With PBE, we obtain for Nb5FeSn2 in I4/mcm a magnetic moment of 0.19 μB/atom.

Calculations on cubic Au3 Ni1 in #221 (using the Pt3Ni cell parameters) with PBEsol (remark: doubtful) yield a magnetic moment of 0.00 μB/atom.

Calculations on tetragonal Ca1 Na2 O7 V2 in #139 with PBE+U yield a magnetic moment of 0.00 μB/atom.

With PBEsol, we obtain for Cu2FeSnSe4 in I-42m (-1.5% uniaxial strain along [110]) a magnetic moment of 0.45 μB/atom.